Calculated properties

Ti2AlC (P63/mmc, #194), decohesion between adjacent (0001) planes, hexagonal MAX phase, split between the Ti and Al planes, 2.28 Å apart by DFT-r2SCAN → number of broken bonds per unit area 37.1 per nm², elastic stiffness C′_33 (x′_3 along the plane normal) 293 GPa